Simulation summary

When F(O) in BaAg2MgV2O8 (space group #147) (2d (1/3, 2/3, z) with z = 0.98) is calculated with r2SCAN with HSE06 band edges (remark: further charges may be stable), the number of unpaired electrons in the +1 charge state is 0.00 and the number of unpaired electrons in the 0 charge state is 1.
We ran r2SCAN with HSE06 band edges on Ge vacancy in BeGeN2 (space group Pna21) (remark: further charges may be stable) and found that its number of unpaired electrons in the +4 charge state is 0.00, its number of unpaired electrons in the +3 charge state is 1, its number of unpaired electrons in the +2 charge state is 0.00, its number of unpaired electrons in the +1 charge state is 1, its number of unpaired electrons in the -1 charge state is 3 and its number of unpaired electrons in the -2 charge state is 2.
When Va(Al) in ZnAlPSe (space group #160) is calculated with r2SCAN with HSE06 band edges (remark: further charges may be stable), the number of unpaired electrons in the +3 charge state is 0.00, the number of unpaired electrons in the +2 charge state is 1, the number of unpaired electrons in the -1 charge state is 2, the number of unpaired electrons in the -2 charge state is 1 and the number of unpaired electrons in the -3 charge state is 0.00.
We ran r2SCAN with HSE06 band edges on Cu on Sn's site in rutile SnO2 (space group P42/mnm) and found that its number of unpaired electrons in the +1 charge state is 0.00, its number of unpaired electrons in the 0 charge state is 1 and its number of unpaired electrons in the -1 charge state is 2.
We ran r2SCAN with HSE06 band edges on As(i) in cristobalite-type BAsO4 and found that its number of unpaired electrons in the +5 charge state is 0.00, its number of unpaired electrons in the +3 charge state is 0.00, its number of unpaired electrons in the +1 charge state is 0.00, its number of unpaired electrons in the 0 charge state is 1 and its number of unpaired electrons in the -1 charge state is 0.00.
When Cr(Cu) in CuBSe2 (space group #33) is calculated with r2SCAN with HSE06 band edges (remark: further charges may be stable), the number of unpaired electrons in the +1 charge state is 4 and the number of unpaired electrons in the 0 charge state is 5.
We ran r2SCAN with HSE06 band edges on C on N's site in Li8N2Te (space group I41md) and found that its number of unpaired electrons in the +1 charge state is 2, its number of unpaired electrons in the 0 charge state is 1 and its number of unpaired electrons in the -1 charge state is 0.00.
When C(N) in MgHfN2 (space group #141) is calculated with r2SCAN with HSE06 band edges, the number of unpaired electrons in the +3 charge state is 0.00, the number of unpaired electrons in the 0 charge state is 1 and the number of unpaired electrons in the -1 charge state is 0.00.